Computed values

Formula; Symmetry; Method; Formation energy per atom [eV/atom]
Cu3TaSe3Te; R3m; PET-OMAD-S+D3(BJ) (machine-learned potential); -0.31
AuAlSe2; I-42d; r2SCAN+D3(BJ)-ATM; -0.55